Simulation summary

crystal; system; method; remark; result
bare Ru(0001); "surface Ru atom (bonded to 9 Ru, and to F of the adsorbate; level with the adsorbate-free surface's top heavy atom; one of 6 alike) beside reacted XeF2 (split into Xe (on Ru) and 2 × F (on Ru)), coverage 0.99 per nm²"; PBEsol ΔSCF on r2SCAN+rVV10 geometries; "its lab check passed, but had no case like this; other products may be lower"; "Ru 3d5/2 XPS peak position on a Fermi-referenced binding-energy scale calibrated with one measured line 279.74 eV; Ru 3d5/2 chemical shift referenced to the substrate's own Ru 3d5/2 line -0.26 eV"
bare RuAl(110); "surface Ru atom (bonded to 6 Al and 4 Ru, and to S of the adsorbate; 0.2 Å above the adsorbate-free surface's top heavy atom; one of 2 alike) beside reacted SF4 (split into FS (on Ru), F (on Al) and 2 × F (on Al and Ru)), coverage 1.00 per nm²"; PBEsol ΔSCF on r2SCAN+rVV10 geometries; "its lab check passed, but had no case like this; its calibration, in a metal, may not carry over; other products may be lower"; Ru 3d5/2 XPS peak position on a Fermi-referenced binding-energy scale calibrated with one measured line 279.07 eV